Formula; Space group; Method; Result
LuZr3N4; Pm-3m; PBEsol; heat of formation -1.94 eV per atom
CdGeSe2; No. 123; SCAN+rVV10; DOS within ~0.2 eV of EF 0.082 states/eV per atom